PBEsol ΔSCF on r2SCAN+rVV10 geometries predicts that an N atom (bonded to 2 C and Si, and to Ti of the surface) of intact adsorbed SiMe3(NMe2) on bare TiN(100) (coverage 0.86 per nm²) (remark: not checked against measurements; the hole is probably overscreened in this small cell) has a shift in nitrogen 1s binding energy, after adding the work function of the surface without adsorbate, from that of N bonded to 2 C and one Si in N,N-dimethyltrimethylsilylamine vapour of -0.44 eV.
r2SCAN + spin-orbit coupling predicts that Li₂PdGa in F-43m (remark: not checked against measurements) has a ballistic-limit conductance per cross-sectional area, current crossing the (001) plane of 0.929 ×10¹⁵ S/m², a ballistic-limit conductance per cross-sectional area, current crossing the (110) plane of 0.883 ×10¹⁵ S/m², a ballistic-limit conductance per cross-sectional area, current crossing the (111) plane of 0.900 ×10¹⁵ S/m² and an average Sharvin conductance per unit area over all plane orientations of 0.903 ×10¹⁵ S/m².
PBEsol predicts that AlN (wurtzite), Y content 33.3% of cation sites ((0001) film at -2% biaxial strain, one quasi-random Al32Y16N48 cell) (remark: the same calculation in r2SCAN+rVV10 missed its lab check) has an electromechanical coupling factor kt² of 9.5 %.
transition-state theory on ωB97M-V//r2SCAN+rVV10 gives the reaction O-H* + ZrCp(NMe2)3 → O-Zr(C5H5)(NMe2)2* + HNMe2 (first ligand exchange) on hydroxylated monoclinic-phase HfO₂ (001), bridging OH site density 7.6 per nm² (1.06 nm² cell) (remark: r2SCAN+rVV10 missed its lab check on barriers; a lower path may exist; crowded by its periodic images) a log10(k/s⁻¹) from the adsorbed state at 100 °C of 10.6, a log10(k/s⁻¹) from the adsorbed state at 200 °C of 11.2, a log10(k/s⁻¹) from the adsorbed state at 300 °C of 11.5 and a log10(k/s⁻¹) from the adsorbed state at 400 °C of 11.8.
PBEsol + Landauer transport gives the Σ27 (115)[1-10] symmetric tilt grain boundary in CsCl-type RuAl (remark: the same calculation in r2SCAN missed its lab check on pure metals' clean boundaries; its magnetic state is unsure) a spin-up resistance-area product of 1.40 fΩ m² and a spin-down resistance-area product of 1.40 fΩ m².
rev-vdW-DF2 gives COH* → OH* + C* on Al-terminated Al₃Ta(110) (remark: this method missed its lab check) an ETS − EIS, with the adsorbed reactant as initial state of 0.39 eV.
rev-vdW-DF2 gives Mg6 cluster adsorbed on clean alpha-Al₂O₃(0001) (lowest form found, unreacted with the surface) (remark: the same calculation in r2SCAN+rVV10 missed its lab check; the flat form isn't level) an energy gain per atom on clustering of isolated adatoms (positive if clustering is favorable) of 0.27 eV, an energy required to detach a single atom from the cluster onto the bare surface as an isolated adatom of 0.19 eV, a formation energy per metal atom (reference: bulk metal) of -0.14 eV, a per-atom atomisation energy of the adsorbed cluster into gas-phase atoms, leaving the clean slab of 1.51 eV, a ΔE of fission into supported clusters of size 4 and 2 of 1.01 eV and a ΔE of fission into supported clusters of size 3 and 3 of -0.09 eV.
scalar-relativistic r2SCAN predicts that an isolated pair of neutral Se and Nb atoms (lowest electronic state found, spin-unrestricted) has a ⟨S^2⟩ at 0.7 Å separation of 0.75, a ⟨S^2⟩ at 0.8 Å separation of 0.75, a ⟨S^2⟩ at 0.9 Å separation of 0.75, a ⟨S^2⟩ at 1 Å separation of 0.75, a ⟨S^2⟩ at 1.1 Å separation of 0.75 and a ⟨S^2⟩ at 1.2 Å separation of 3.76.